Computed values

Compound & Space group & System & Theory & V/N [Å^3/atom] \\
\hline
GaAg2Ce & Fm-3m & - & SevenNet-0 (machine-learned potential) & 21.5 \\
Ga4In2SbP5 & Cm & - & PET-OMAD-S (machine-learned potential) & 22.9 \\
RuNb3 & Fm-3m & - & DFT (PBEsol) & 16.2 \\
Lu2ZrIn & P4/mmm & - & optB88-vdW & 25.2 \\
IrGaAl2 & Cmcm & - & DFT (r2SCAN) & 15.2 \\
AlGa2NAs2 & Cm & - & DFT (r2SCAN) & 18.9 \\
Sc2PBi & P63/mmc & +0.5% biaxial strain in the (11-20) plane & OFR2 & 22.2 \\
ordered MgSe0.75S0.25 & P63mc & - & DFT (r2SCAN) & 25.2 \\